Computed values

crystal, case, functional, remark, formation energy (against NH3(g) and H2(g)) [eV], change in adsorption energy from the clean surface (positive if weaker) [eV]
NH2NH adsorbed on Ir(211) precovered with 12.8 F per nm², 1.09 nm² cell, rev-vdW-DF2, this method missed its lab check on clean surfaces, -0.48, -0.54